Calculated properties

Al(iPr-amd)(CH3)2 adsorbed on Al-terminated θ-CuAl2(001), iPr-amd: N,N'-diisopropylacetamidinate / rev-vdW-DF2 / nearest surface Al distance from adsorbate C: 2.15 Å / nearest surface Al distance from adsorbate N: 2.00 Å / largest Al-C bond length inside the adsorbate: 2.52 Å / longest C-C bond length in the adsorbate: 1.53 Å / largest Al-N bond length inside the adsorbate: 2.01 Å / largest C-N bond length inside the adsorbate: 1.56 Å
Chevrel-phase Mo6NaSe8, r2SCAN-optimized geometry / HSE06 + Boltzmann transport with a constant mean free path (remark: not checked against measurements) / transverse ordinary magnetoresistance Δρ/ρ0 (three-axis mean, B × mean free path = 100 T·nm): 1.4 % / transverse ordinary magnetoresistance Δρ/ρ0 (three-axis mean, B × mean free path = 1000 T·nm): 28 % / orbital magnetoresistance with field parallel to current (average of three axes, B times mean free path = 100 T nm): 0.74 % / orbital magnetoresistance with field parallel to current (average of three axes, B times mean free path = 1000 T nm): 16 %
amorphous HfO2 film on amorphous In3GaZn2O8, Hf atom (bonded to 5 O at 1.93 to 2.11 Å; 4.5 Å from the defect's centre; 1.5 Å into the amorphous HfO2 from the interface) at an O vacancy with added H (charge +1; 0.4 Å into the amorphous HfO2 from the interface) in a stack / r2SCAN ΔSCF on HSE06 geometries (remark: atoms' shifts narrowly missed their lab check; one small model of the interface; atoms move off their sites; the passivant doesn't stay bonded at the defect; the frozen core made Hf's shifts 21% too large in test molecules) / Hf 4f XPS peak shift toward higher binding energy from the average position inside the amorphous HfO2 before the defect is introduced: -0.01 eV
CH4 adsorbed on Ru/Si-terminated CsCl-type RuSi(110) / r2SCAN+rVV10//rev-vdW-DF2 (remark: the same calculation in rev-vdW-DF2 missed its lab check) / adsorption energy E_ads (negative = bound): -0.15 eV
O-atom transfer RhCl(CO)2(g) + N2O(g) → RhOCl(CO)2(g) + N2(g) / CCSD(T)//ωB97X-D3(BJ) (remark: the same calculation in ωB97M-V missed its lab check on activation energies; part of the path wasn't followed, so the barrier may be higher; its basis overbinds saddles with such heavy atoms, so the barrier is probably too low) / transition-state enthalpy at 298 K (relative to the separated reactants, triplet path): 187.8 kJ/mol
amorphous InGaZnO4 generated with a cooling rate of 3 K/ps, Zn atom (neighbours O at 1.98, 2.02, 2.04, 2.06 and 2.25 Å; nearest metal Ga at 2.95 Å), undefected host, quenched structure no. 7 / r2SCAN ΔSCF (remark: not checked against measurements; a learned potential made the glass) / ΔEB(Zn 2p) with respect to the pristine-film Zn average: -0.01 eV
reaction of adsorbed H2 with adsorbed Br to give adsorbed HBr and adsorbed H on the Al-terminated (110) surface of Al3Ta / harmonic transition-state theory on RPBE//rev-vdW-DF2 / log10 of the forward rate constant in s⁻¹ at 200 °C, per site at unit coverages: -6.1 / log10 of the forward rate constant in s⁻¹ at 300 °C, per site at unit coverages: -3.3 / log10 of the forward rate constant in s⁻¹ at 400 °C, per site at unit coverages: -1.3 / log10 of the reverse rate coefficient in s⁻¹ per surface site at 300 °C, for unit coverages of the reacting species: 12.2
reaction 2 TaBr5(g) + 13/2 [AlH(CH3)2]2(g) → Ta2Al(s) + 5 Al(CH3)3(g) + 4 Al(CH3)2Br(g) + 3 Al(CH3)Br2(g) + 13/2 H2(g) / RPBE//rev-vdW-DF2 (remark: this method missed its lab check, putting depositions too far uphill) / E_elec(products) − E_elec(reactants): -0.85 eV / ΔG at 200 °C with each gas at 1 bar: -8.51 eV / ΔG at 300 °C with each gas at 1 bar: -9.99 eV / ΔG at 400 °C with each gas at 1 bar: -11.46 eV
pristine (100) surface of TiN, reaction [C4H9S]* + Ru(chd)(CO)3 → [C4H9S]Ru(chd)(CO)2* + CO (Ru(chd)(CO)3 = tricarbonyl(1,3-cyclohexadiene)ruthenium) at a full inhibitor layer of butanethiol (bound by BuSH → C4H9S* + ½ H2; 5.6 per nm²), A = 1.78 nm², P = 10 Pa / transition-state theory on optB88-vdW//r2SCAN+rVV10 (remark: not checked against measurements; from a constrained structure, not a true saddle; its electronic state is in doubt; the final products' energy is unknown; the reference layer relaxed to a lower form; with estimated vibrations) / log10 of the net turnover frequency in s⁻¹ at 150 °C, neglecting competing reactions: -64.8 / log10 of the net turnover frequency in s⁻¹ at 250 °C, neglecting competing reactions: -53.0 / log10 of the net turnover frequency in s⁻¹ at 350 °C, neglecting competing reactions: -44.9
Cu2O(100) with 5.6×10¹⁴ cm⁻² bridging OH (copper native oxide model), reaction O-H* + Ru(EtCp)(dmpd) → O-Ru(dmpd)* + EtCpH (Ru(EtCp)(dmpd) = (2,4-dimethylpentadienyl)(ethylcyclopentadienyl)ruthenium), A = 1.43 nm², P = 10 Pa / transition-state theory on optB88-vdW//r2SCAN+rVV10 (remark: r2SCAN+rVV10 missed its lab check on sticking probabilities; a higher saddle may lie on the way; an upper limit; crowded by its periodic images; with estimated vibrations) / log10 of the net turnover frequency in s⁻¹ at 150 °C, neglecting competing reactions: -10.7 / log10 of the net turnover frequency in s⁻¹ at 250 °C, neglecting competing reactions: -8.7 / log10 of the net turnover frequency in s⁻¹ at 350 °C, neglecting competing reactions: -7.5 / log10 of the net turnover frequency in s⁻¹ at 450 °C, neglecting competing reactions: -6.6
amorphous In-Ga-Zn oxide (In:Ga:Zn = 1:3:2), O atom (bonded to 2 Ga and 1 Zn at 1.84 to 2.03 Å), defect-free, quenched sample 5 / r²SCAN (remark: such values missed their lab check; a learned potential made the glass) / ¹⁷O quadrupolar coupling constant C_Q: 3.77 MHz / electric field gradient asymmetry parameter: 0.46
Ru2Al3 (I4/mmm), O trapped at a vacancy of Al, the lowest of the inequivalent Al sites, O next to 4 Al and 1 Ru, one Ru atom moved from its own site to a site of Al, including the vacancy's formation, O taken from O2 gas, removed Al referred to the pure element / RPBE on rescaled r2SCAN geometries (remark: not checked against measurements) / energy of solution ΔE_sol (ZPE not included): 1.05 eV / solution energy with zero-point vibrational energy (ZPVE) evaluated at the r2SCAN level: 1.08 eV
gaseous Rh(NH2)(chd), name: amido(1,3-cyclohexadiene)rhodium / ωB97M-V//ωB97X-D3(BJ) (remark: not checked against measurements) / vertical ionisation energy (VIE): 7.46 eV / adiabatic ionisation potential (AIP): 7.04 eV / electron affinity (adiabatic): 0.37 eV / E(neutral) − E(anion) at the anion's equilibrium geometry: 0.76 eV
gas-phase reaction AlEt3 + H2O → AlEt2(OH) + C2H6 / r2SCAN-D4//PBE0-D3(BJ) (remark: not checked against measurements) / ΔH_rxn at 298 K: -156.5 kJ mol⁻¹
gas-phase proton-transfer reaction TiF4 + CH3OH → Ti(CH3O)F3 + HF / transition-state theory with Eckart tunneling on CCSD(T)//ωB97X-D3(BJ) (remark: the same calculation in ωB97M-V missed its lab check on rates; its basis overbinds saddles with such heavy atoms, so the barrier is probably too low) / log10 k at 100 °C (high-pressure limit, k in cm³ molecule⁻¹ s⁻¹): -15.2 / log10 k at 200 °C (high-pressure limit, k in cm³ molecule⁻¹ s⁻¹): -14.8 / log10 k at 300 °C (high-pressure limit, k in cm³ molecule⁻¹ s⁻¹): -14.6 / log10 k at 400 °C (high-pressure limit, k in cm³ molecule⁻¹ s⁻¹): -14.4
C2H2(ads) on CoAl(110) with Al/Co termination / detailed balance with unit sticking on rev-vdW-DF2 (remark: this method missed its lab check on binding energies) / log10 of the desorption rate constant in s⁻¹ at 200 °C: -15.0 / log10 of the desorption rate constant in s⁻¹ at 300 °C: -9.4 / log10 of the desorption rate constant in s⁻¹ at 400 °C: -5.5
isolated neutral Be–La atom pair, pair potential normalized to the Coulomb repulsion of the bare nuclei, lowest electronic state obtained / scalar-relativistic r2SCAN (remark: not checked against measurements) / screening function Φ(R = 0.125 Å): 0.391 / screening function Φ(R = 0.15 Å): 0.343 / screening function Φ(R = 0.2 Å): 0.266 / screening function Φ(R = 0.25 Å): 0.207 / screening function Φ(R = 0.3 Å): 0.163 / screening function Φ(R = 0.35 Å): 0.133
gas-phase reaction TaCl3(OiPr)2 → TaCl3(OiPr) + OiPr / ωB97M(2)//PBE0-D3(BJ) (remark: not checked against measurements) / bond dissociation enthalpy at 298 K: 425.6 kJ mol⁻¹
Si3N4 (amorphous, 4.3 NH2 + 4.3 NH per nm²), surface N atom (bonded to 2 H and Si, and to Cl of the adsorbate; 0.9 Å below the adsorbate-free surface's top heavy atom) beside intact adsorbed Cl2, areal coverage of 0.86 per square nanometer / PBEsol ΔSCF on r2SCAN+rVV10 geometries (remark: its lab check passed, but had no case like this; one small patch, and a learned potential made the glass; the surface is metastable, as it has a lower form) / N 1s binding energy (referenced to the vacuum level of the adsorbate-free surface, calibrated to one measured line): 403.31 eV / ΔBE(N 1s) vs. the substrate peak: 2.15 eV
GaMe3 adsorbed on a free monolayer of h-BN, molecularly adsorbed at 0.74 per nm² / r2SCAN+rVV10 / net Bader charge of the adsorbate: -0.02 e / vacuum-level change caused by the adsorbate: 0.13 eV
an O vacancy near the interface of amorphous Al2O3 on amorphous InGa3Zn2O8, 1.3 Å into the amorphous Al2O3 from interface 2, total charge +2, reaction: H in the O vacancy + H on a nearby anion → the vacancy + H2 / r²SCAN (remark: one path at one site in one model; not checked against measurements) / reverse energy barrier: 0.41 eV
amorphous 10:1:1 indium-gallium-zinc oxide, O atom (neighbours In at 2.14 Å (which has 6 O), In at 2.17 Å (6 O), In at 2.20 Å (6 O)), sample 1, generated by quenching, no defect introduced, smeared by 1 eV, energy axis anchored to the peak position measured for ZnO / r2SCAN with half a core hole (remark: such values missed their lab check; a learned potential made the glass) / oxygen K-edge XAS onset (0.25 Mb cross-section threshold): 531.40 eV / intensity-weighted mean energy of the O K-edge absorption (528–548 eV): 537.94 eV / position of the 1st of 3 absorption peaks at the O K edge: 533.2 eV / O K-edge XAS peak position (peak 2 of 3): 537.6 eV / E_peak (O K-edge absorption, peak 3 of 3): 545.6 eV
monoclinic HfO2 (P21/c), interstitial N, net spin 1 μB at charge -2 and 0 μB at charge -3 / r²SCAN (remark: one charge is never the lowest (negative U); the same atoms are lower as another defect; the carrier changes its orbital on the way; the host also self-traps holes; from an extrapolated curve; such barriers missed their lab check, and real ones can be far lower) / classical barrier to hole trapping by the defect in charge state -3, from configuration-coordinate curves: 0.11 eV
one In atom on substrate-free monolayer 1H-MoSe2 with an isolated O_Se point defect in the top Se sublayer, landing site when arriving from above / r2SCAN+rVV10 (remark: this method missed its lab check) / atom height above the monolayer mid-plane: 3.28 Å
dissociative electron capture by PdO(OH) in the gas phase giving PdO + OH⁻ / B2GP-PLYP-D3(BJ)//ωB97X-D3(BJ) (remark: not checked against measurements) / thermochemical reaction threshold ΔE(0 K): 0.95 eV
interstitial O in amorphous In-Ga-Zn oxide (In:Ga:Zn = 3:1:2), at a site where it rests at charge 0 as a peroxide ion, with O bonded to Ga at 1.89 Å, In at 2.25 Å, and O bonded to In at 2.29 Å, In at 2.31 Å / HSE06 (remark: a learned potential made the glass; not checked against measurements, and a related check on crystals missed; the RPA puts such levels lower in energy; one site in one model) / Ec − ε(0/2-): 0.74 eV
gallium nitride, Ag atom occupying a Ga lattice site (AgGa), total magnetic moment 2 μB for q = 0 and 1 μB for q = -1 / DD-r2SCAN (remark: such barriers missed their lab check, and real ones can be far lower) / nonradiative electron capture barrier in the Marcus approximation, charge state 0 before capture: 1.98 eV / activation barrier for capture of a hole at charge -1, Marcus model: 0.69 eV
monoclinic zirconia, H interstitial (H_{i}), charge 0, spin 1/2, about C1 symmetry, nucleus: O with 4 Zr at 2.15 to 2.29 Å, 2.15 Å from the atom with the most spin / PBEsol on HSE06 geometries (remark: this charge is never the stable one; the sign means little, as η is near 1) / oxygen-17 quadrupole coupling constant (QCC): 0.29 MHz
In2O3 in the amorphous phase, O atom (bonded to 4 In; 3.02 Å from the defect) at an O vacancy (charge 0; the missing O was bonded to 3 In; nearest metals In at 1.5 Å, In at 1.8 Å, In at 3.0 Å, In at 3.6 Å and In at 3.7 Å) / r²SCAN (remark: not checked against measurements; a learned potential made the glass; with the core hole its sign may differ) / initial-state O 1s core-level binding energy shift relative to the O average in the defect-free film: -0.08 eV / initial-state O 1s core-level binding energy shift relative to the same atom in the defect-free structure: -0.04 eV
dissociation of adsorbed Al(Me-amd)(CH3) into adsorbed Al(CH3) and adsorbed Me-amd on the Al/Sc-terminated (111) surface of Al3Sc, Me-amd: N,N'-dimethylacetamidinate / harmonic transition-state theory on rev-vdW-DF2 (remark: this method missed its lab check on barriers; DFT didn't follow the whole path) / log10 of the forward rate constant in s⁻¹ at 200 °C: 8.1 / log10 of the forward rate constant in s⁻¹ at 300 °C: 8.7 / log10 of the forward rate constant in s⁻¹ at 400 °C: 9.2 / log10 of the reverse rate coefficient in s⁻¹ per surface site at 300 °C, for unit coverages of the reacting species: 9.5
PtTe (R-3m, No. 166), r2SCAN-optimized geometry / HSE06 (remark: without dispersion, so weakly bound layers or chains may lie too far apart) / ballistic-limit conductance per cross-sectional area, current crossing the (0001) plane: 0.477 ×10¹⁵ S/m² / ballistic-limit conductance per cross-sectional area, current crossing the (10-10) plane: 0.671 ×10¹⁵ S/m² / ballistic-limit conductance per cross-sectional area, current crossing the (11-20) plane: 0.671 ×10¹⁵ S/m² / ballistic-limit conductance per cross-sectional area, current crossing the (10-11) plane: 0.669 ×10¹⁵ S/m²
2×1-reconstructed Si0.5Ge0.5(100) surface, one H per dimer atom, etch step (*Si)2(*SiH)GeF + HF(g) → (*Si)2GeF2 + *SiH2 (HF breaking the Ge-Si dimer bond), Ge site with initial d(Ge–F) = 1.76 Å and d(Ge–Si) = 2.40, 2.41, 2.45 Å, 1.22 nm² supercell / r2SCAN+rVV10 (remark: this method missed its lab check on barriers; one random arrangement of the alloy) / activation energy from the adsorbed state: 1.56 eV / ETS relative to the separated reactants: 1.08 eV / reverse activation barrier, Ea,rev: 1.85 eV